In4GaPAs4 (Cm) by DFT-r2SCAN → lattice parameter a 13.99 angstrom, b lattice parameter 4.227 angstrom, c 10.36 angstrom, angle between the a and c axes of the conventional cell 119.4 °
ε-FeSi-type nickel monosilicide by MGGAC → DOS within ~0.4 eV of E<sub>F</sub> 0.320 states/eV per atom